Simulation summary

According to r²SCAN+rVV10, the potassium palladium selenide K₂PdSe₂ (space group No. 71) (remark: without LO-TO splitting) has a top zone-centre optical mode of 234 cm⁻¹.
According to r²SCAN, KAg₃Mn(CN)₆ (space group No. 149) (remark: without LO-TO splitting) has a top zone-centre optical mode of 2212 cm⁻¹.